Computed values

## CrMoP2 (space group P-6m2), P-6m2 order with 6% unlike pairs
HSE06 hybrid DFT results
remark: doubtful: it includes the strain energy of another functional's geometry
energy relative to the P-6m2 ordering with 12% unlike pairs: 2.965 meV per atom